Computed values

[r2SCANh] Cd2ZnS2Se (space group Cmc21): calculated E_gap = 2.28 eV
[r²SCAN] Lu2OS2 (space group P21/c), at a pressure of 2.5 GPa: reciprocal of the direction-averaged inverse hole effective mass = 0.737 mₑ